With ωB97M-V//ωB97X-D3(BJ), we obtain for gaseous RhCp(NCMe)⁻ (anion of: (acetonitrile)(cyclopentadienyl)rhodium) (remark: spin-contaminated) a lowest-energy spin multiplicity of 2.
With r2SCAN, we obtain for S substituting for Al at the coincidence interface of NiAl(110) with O-terminated α-quartz SiO2(0001) (substituting for Al 0.8 Å from the interface plane, one solute atom per 1.74 nm², matched at 15:8 surface cells, rotated by 30°, SiO2 strained by 2.9% and 0.8%) (remark: not checked against measurements; an idealized interface, with no sites tried inside the SiO2; the partner has distorted; a lower, rearranged form isn't counted; the solute relaxes over 1 Å off that site) a segregation energy from substitutional solution in the NiAl bulk (negative when the solute is bound) of -2.74 eV.
Calculations on Pca2_1 ZrO2:(La,Al) with 3.12% La and 3.12% Al on the cation sublattice and 1.56% charge-compensating V_O on the O sublattice (unstressed, one Zr30LaAlO63 SQS, uniform polarization inversion, SA-type oxygen displacement across the cation planes, Pbcm structure on the path) with HSE06 on r²SCAN+rVV10 geometries (remark: not checked against measurements) yield a ΔE_sw (switching barrier) of 149.3 meV per formula unit.
Calculations on a surface Si atom (bonded to H, Si and Ge, and to Si of the adsorbate; 0.1 Å above the adsorbate-free surface's top heavy atom) beside reacted SiF2 (inserted into a surface Ge-Si bond) on Si0.5Ge0.5(100)-(2×1):H with one H per dimer atom (surface coverage 0.82 nm⁻²) with r²SCAN ΔSCF on r²SCAN+rVV10 geometries (remark: its lab check passed, but had no case like this; one random arrangement of the alloy; other products may be lower) yield a Si 2p3/2 BE (vs. E_vac of the adsorbate-free surface, one-point calibration to experiment) of 104.12 eV, a XPS chemical shift of Si 2p3/2 from the substrate component of 0.16 eV, a Si 2p3/2 initial-state shift vs. the substrate line of -0.21 eV and a Si 2p3/2 final-state shift vs. the substrate line of 0.37 eV.
Calculations on WOCl4 adsorbed on the clean, buckled-dimer Ge(100)-p(2×2) surface (coverage 0.78 × 10¹⁴ cm⁻², molecular state) with HSE06-D3//r²SCAN+rVV10 (remark: the same calculation in r2SCAN+rVV10 missed its lab check; at best metastable, as a reacted form is lower in r2SCAN+rVV10) yield an energy of adsorption, negative when adsorption is favorable of -1.89 eV.
Calculations on the (O_{i}–Ge_{Si}) defect complex in alpha-quartz SiO2 [P3221, no. 154] (charge -1, spin 1/2, about C1 symmetry, nucleus: O with 2 Si at 1.60 to 1.61 Å, 2.76 Å from the atom with the most spin) with HSE06 yield a ¹⁷O HFC principal value A_ii (lowest in magnitude) of -3.54 MHz, a principal component of A(¹⁷O) with the second-largest magnitude of -3.58 MHz, a ¹⁷O HFC principal value A_ii (greatest in magnitude) of -7.99 MHz and a core spin-polarisation contribution to A_iso(¹⁷O) of 0.90 MHz.
With binary-encounter-Bethe (BEB) theory on Hartree-Fock orbitals with an ωB97M-V threshold, we obtain for gaseous PtOCl2 (name: dichlorooxoplatinum) (remark: not checked against measurements; its ionization threshold is unsure; Hartree-Fock's electronic state may differ from DFT's; a ground state's spin is unsure) a Maxwellian-averaged ionization rate coefficient at an electron temperature of 2 eV of 1.4e-16 m³/s, a Maxwellian-averaged ionization rate coefficient at an electron temperature of 3 eV of 1.5e-15 m³/s, a Maxwellian-averaged ionization rate coefficient at an electron temperature of 5 eV of 1.2e-14 m³/s and a Maxwellian-averaged ionization rate coefficient at an electron temperature of 10 eV of 7.1e-14 m³/s.
With ωB97M-V//PBE0-D3(BJ), we obtain for gaseous SiCl a spin multiplicity 2S+1 of the electronic ground state of 2.
With ωB97M-V//ωB97X-D3(BJ), we obtain for gaseous InH2(OiPr) (name: dihydrido(isopropoxo)indium) (remark: not checked against measurements) an IE_v of 9.32 eV, an adiabatic ionization energy of 8.55 eV, an E(neutral) − E(anion) with both at the neutral equilibrium geometry of 0.07 eV, an electron affinity E(optimized neutral) − E(optimized anion) of 0.71 eV and a vertical electron detachment energy of the anion of 1.56 eV.
Calculations on an O atom (bonded to 1 In, 2 Ga and 1 Zn; 2.84 Å from the defect) at an O vacancy holding one H (charge -1; as H on metal; the missing O was bonded to 2 In, 1 Ga and 1 Zn; nearest metals Zn at 1.7 Å, Ga at 1.7 Å, In at 2.0 Å, In at 2.3 Å and Zn at 3.2 Å) in InGaZnO4 (amorphous, quench rate = 3 K/ps) with r2SCAN (remark: not checked against measurements; a learned potential made the glass; it may ionize in a larger cell; metals trap two of the electrons, and in HSE06 such forms are almost never as stable as charge +1; without the cell's charged background, about 0.2 eV higher per unit of positive charge; with the core hole its sign may differ) yield an initial-state O 1s core-level binding energy shift relative to the O average in the defect-free film of 0.75 eV and an initial-state contribution to the O 1s binding energy shift, referenced to the same atom with no defect present of 0.11 eV.
Calculations on Si2H6_ad → 2 SiH3_ad on Co/Si-terminated CoSi(100) with harmonic transition-state theory on RPBE//rev-vdW-DF2 (remark: it probably has a faster way to split) yield a base-10 logarithm of the forward reaction rate constant in s⁻¹ at 200 °C of 5.7, a base-10 logarithm of the forward reaction rate constant in s⁻¹ at 300 °C of 6.8, a base-10 logarithm of the forward reaction rate constant in s⁻¹ at 400 °C of 7.6, a log10(k_rev/s⁻¹) at 300 °C, per site at unit coverages of 6.6 and a common logarithm of the reaction probability per molecule striking the surface from the gas at 300 °C of 0.0.
With HSE06//r²SCAN+rVV10, we obtain for the removal of one surface atom as HfF4(g) on restructured surface of fluorine-containing amorphous HfO2 following exchange of 5.0 oxygen atoms per nm² for 2 F apiece (1.20 nm^2 surface supercell) (remark: not checked against measurements; a rebuilt layer, which a real surface needn't reach; an upper bound; one patch of a glass that a learned potential made) a removal energy at the easiest site found, with any ligands taken from the surface of 2.32 eV.
Calculations on a pair of neutral Nb and Ba atoms in vacuum (in the lowest electronic state located) with scalar-relativistic r²SCAN yield a highest occupied molecular orbital energy at a separation of 1.4 Å of -3.54 eV, a highest occupied molecular orbital energy at a separation of 1.5 Å of -2.90 eV, a highest occupied molecular orbital energy at a separation of 1.6 Å of -2.96 eV, a highest occupied molecular orbital energy at a separation of 1.8 Å of -2.70 eV, a highest occupied molecular orbital energy at a separation of 2 Å of -2.96 eV and a highest occupied molecular orbital energy at a separation of 2.2 Å of -3.20 eV.
With ωB97M-V//ωB97X-D3(BJ), we obtain for gaseous IrCl2I (remark: the singlet is spin-contaminated, so the true gap may be twice this; strong spin-orbit coupling is left out) a S–T gap (E_singlet − E_triplet) of 27.3 kJ/mol.
With ωB97X-D3(BJ), we obtain for gaseous Mo(EtCp)2H2⁺ (doublet, cation of: bis(ethylcyclopentadienyl)dihydridomolybdenum) a zero-point energy correction of 8.224 eV.
With HISS, we obtain for a Si dangling bond (backed by two N and one O) near the interface of Si4O5N2 on Si(001) (1.9 Å into the amorphous Si4O5N2 from interface 1, total charge 0, reaction: Si-H + H2O → Si-OH + H2) (remark: one path at one site in one model; not checked against measurements) an activation barrier in the forward direction of 2.04 eV, an activation energy for the reverse reaction, E_a,r of 2.62 eV and a ΔE_rxn of -0.58 eV.
With r²SCAN + T-matrix and Boltzmann transport, we obtain for the Sc_{C} defect in beta-SiC (q = +1, Sc relaxed off-site to a vacancy–interstitial-like geometry, no electron–phonon scattering, defect density 1e20 cm⁻³, T = 300 K, relaxation time approximation) (remark: this method missed its lab check on dopants that give free carriers; the defect's scattering is probably a little low; may not be converged in the phonon mesh) a vibrational frequency below which modes carry 50% of the phonon heat flux of 1.9 THz and a phonon mean free path at 50% cumulative thermal conductivity of 4300 nm.
With PBEsol ΔSCF on r²SCAN+rVV10 geometries, we obtain for a Cl atom (bonded to 3 Cu of the surface; one of 3 alike) of reacted SnCl4 (split into Cl2Sn (on Cu) and 2 × Cl (on Cu)) on Cu(111) (clean surface) (surface coverage 1.14 nm⁻²) (remark: not checked against measurements; other products may be lower) a Cl 2p3/2 CLS vs. Sn-bonded Cl in gas-phase SnCl4 (WF of the adsorbate-free surface added) of -2.96 eV.
With r²SCAN with spin–orbit coupling + Boltzmann transport with a constant mean free path, we obtain for BaRh2Ge2 [I4/mmm, no. 139] (DFT-r2SCAN optimised crystal structure) (remark: the same calculation in r2SCAN missed its lab check; the mean Hall coefficient's sign depends on the scattering that is assumed) a weak-field ordinary Hall coefficient at 295 K with the magnetic field along the a axis of 7.65 ×10⁻¹⁰ m³/C, an ordinary Hall coefficient R_0 in the low-field limit (T = 295 K, H ∥ c, negative for electrons) of -18.6 ×10⁻¹⁰ m³/C and an orientation-averaged normal Hall coefficient at 295 K (low field, negative for n-type conduction) of -1.09 ×10⁻¹⁰ m³/C.
Calculations on the aqueous cleavage of the P-F bond of [PH(O)2-F]⁻ by acid hydrolysis with H3O⁺ (3 further explicit waters, etchant at 1 mol/L, associative path) with ωB97M-V/SMD//B3LYP-D4 (remark: this method missed its lab check; in ωB97M-V/SMD it lies below a neighboring minimum, so is no barrier from that side; probably too high, as the hydronium must stay beside the bond) yield a Gibbs free energy of the second transition state (H transfer) relative to the separated reactants at 25 °C of 74.9 kJ/mol.
Calculations on Se on As's site at the coherent twin boundary on (111) in BAs [F-43m] (a rotation twin, charge +1, relative to its site in the bulk on the polar fault's lower-energy side) with r²SCAN (VASP) (remark: not checked against measurements; uncertain by about 0.005 eV from the potential step across the fault) yield a relative energy of the site with local hexagonal stacking 1.1 Å from the fault midplane on the cation-face side of 0.014 eV, a site energy at 1.7 Å from the fault center toward the anion face (cubic stacking) of 0.002 eV, a site energy ΔE in a cubic stacking environment, 3.8 Å from the centre of the planar defect towards the cation-terminated face of 0.034 eV, a site energy at 4.5 Å from the fault center toward the anion face (cubic stacking) of -0.003 eV and a site energy ΔE in a cubic stacking environment, 6.6 Å from the centre of the planar defect towards the cation-terminated face of 0.029 eV.
Calculations on the aqueous cleavage of the Si-O bond of SiH(OH)2-OSiH3 (a cluster model of hydrogen silsesquioxane) by HF (3 further explicit waters, etchant at 1 mol/L, associative path) with ωB97M-V/SMD//B3LYP-D4 (remark: this method missed its lab check) yield a Gibbs free energy of the reactant complex relative to the separated reactants at 25 °C of 17.4 kJ/mol, a ΔG_TS1 referenced to the separate reactants (Si–F bond making and H transfer, T = 25 °C) of 53.9 kJ/mol, a Gibbs free energy at 25 °C of adduct intermediate Int1 referenced to the infinitely separated reactants of 42.3 kJ/mol, a G(INT2, adduct) − G(separated reactants) at 25 °C of 34.0 kJ/mol and a G_rel of the product complex (25 °C, reference: infinitely separated reactants) of 11.7 kJ/mol.
With transition-state theory with Eckart tunneling on ωB97M-V//ωB97X-D3(BJ), we obtain for the abstraction reaction TaF5 + SiH3 → TaF4 + SiH3F in the gas phase (remark: not checked against measurements; strong spin-orbit coupling is left out) a log₁₀ of the second-order rate constant (cm³ molecule⁻¹ s⁻¹) in the infinite-pressure limit at 100 °C of -14.9, a log₁₀ of the second-order rate constant (cm³ molecule⁻¹ s⁻¹) in the infinite-pressure limit at 200 °C of -14.6, a log₁₀ of the second-order rate constant (cm³ molecule⁻¹ s⁻¹) in the infinite-pressure limit at 300 °C of -14.3 and a log₁₀ of the second-order rate constant (cm³ molecule⁻¹ s⁻¹) in the infinite-pressure limit at 400 °C of -14.1.
With one-shot HSE06 on r²SCAN+rVV10 orbitals and geometries, we obtain for a free-standing wurtzite (P6_3mc) AlN(0001) slab with 3 cation layers ((2×2) surface cell, OH⁻ on the positive face and H⁺ on the negative face, 3 of each added per 33 Å²) (remark: not checked against measurements; rough, as the bare film leaves this phase) a ΔE per surface charge pair added by H2O uptake, vs. the bare slab (negative if favorable) of -2.555 eV.
With HSE06 on r²SCAN geometries, we obtain for an In atom (bonded to 5 O; 3.82 Å from the defect) at an O vacancy holding one H (charge -1; as H on metal; the missing O was bonded to 2 In and 2 Zn; nearest metals Zn at 1.8 Å, In at 2.0 Å, Zn at 2.3 Å, In at 2.7 Å and In at 3.7 Å) in non-crystalline In–Ga–Zn oxide with [In]:[Ga]:[Zn] = 5:1:6 (remark: such values missed their lab check, which had only other elements; a learned potential made the glass; it may ionize in a larger cell; metals trap two of the electrons, and in HSE06 such forms are almost never as stable as charge +1) a C_Q(¹¹⁵In) of 221 MHz.
With rev-vdW-DF2//r²SCAN+rVV10, we obtain for the reaction Mo(CO)6 → Mo(CO)5* + CO* at a full inhibitor layer of methanesulfonic acid (bound by MeSO3H → CH3SO3* + ½ H2; 5.9 per nm²), less one molecule per cell, on bare Mo(110) (1.54 nm² cell) (remark: not checked against measurements; an unconfirmed saddle; the reference layer relaxed to a lower form) an energy of the transition state with respect to the separated reactants of 0.77 eV, a surface reaction barrier starting from the adsorbed state of 1.16 eV and a TS energy on the inhibited surface relative to that on the uninhibited surface, each at its best site of 5.40 eV.
Calculations on a vacancy of S beside a vacancy of S in the same plane in free-standing monolayer 1T-HfS2 with HSE06 (remark: the spin is unsure; a carrier spreads over the cell; such sites, shapes and spins missed their lab check) yield a net magnetic moment from spin at q = +1 of 1 Bohr magnetons and a net magnetic moment from spin at q = 0 of 2 Bohr magnetons.
Calculations on an O atom (neighbours Zn at 1.96 Å (which has 4 O), In at 2.08 Å (5 O), In at 2.11 Å (5 O); 2.92 Å from the defect) at an O vacancy (charge +1; the missing O was bonded to 3 In; nearest metals In at 1.5 Å, In at 1.9 Å, In at 3.4 Å, Zn at 3.5 Å and In at 3.5 Å) in a-InZnO (In:Zn = 2:1) with r2SCAN (remark: not checked against measurements; a learned potential made the glass; it may ionize in a larger cell; this form is never the stable one in HSE06) yield a one-third of the trace of the ¹⁷O hyperfine tensor of -21.4 MHz, a smallest-magnitude principal component of the oxygen-17 hyperfine interaction of -14.9 MHz, a principal value of A(¹⁷O) with the second-largest magnitude of -15.2 MHz and a largest-magnitude principal component of the oxygen-17 hyperfine interaction of -34.0 MHz.
Calculations on gaseous H2O (10 Pa mixed with 100 Pa of N2) with unimolecular rate theory on CCSD(T)//PBE0-D3(BJ) (remark: the same calculation in ωB97M-V missed its lab check on main-group rates) yield a log10 of the upper limit to the total single-step unimolecular decomposition rate in s⁻¹ at 100 °C of -60.2, a log10 of the upper limit to the total single-step unimolecular decomposition rate in s⁻¹ at 200 °C of -45.7, a log10 of the upper limit to the total single-step unimolecular decomposition rate in s⁻¹ at 300 °C of -36.3 and a log10 of the upper limit to the total single-step unimolecular decomposition rate in s⁻¹ at 400 °C of -29.6.
With PBEsol (partly with r²SCAN force constants) + T-matrix and Boltzmann transport, we obtain for the Zn_{Al} defect in zincblende AlAs (defects of charge -1 at 1 × 10²⁰ cm⁻³, no scattering by free electrons or holes) (remark: the same calculation in r2SCAN missed its lab check on dopants that give free carriers) a LTC at 300 K with the defect modelled solely by its mass difference ΔM of 53.6 W/mK.
With r2SCAN, we obtain for H interstitial in amorphous In-Ga-Zn-O (In:Ga:Zn = 10:1:1) (-1 charge state, OH with O bonded to Ga (1.95 Å) and In×2 (2.40/2.58 Å), d(H···O) = 1.92 Å to the next O) (remark: a learned potential made the glass; this method's wavenumbers just missed their lab check) a harmonic O–H bond-stretching wavenumber of 3298 1/cm, an O–H bond length of 0.989 angstrom and a Bader atomic charge of H of 0.61 e.
With harmonic transition-state theory on RPBE//rev-vdW-DF2, we obtain for the surface reaction PF2O_ads → PFO_ads + F_ads on single-crystal Ru(0001) a base-10 logarithm of the forward reaction rate constant in s⁻¹ at 200 °C of 3.8, a base-10 logarithm of the forward reaction rate constant in s⁻¹ at 300 °C of 5.5, a base-10 logarithm of the forward reaction rate constant in s⁻¹ at 400 °C of 6.6 and a log10(k_rev/s⁻¹) at 300 °C, per site at unit coverages of 6.9.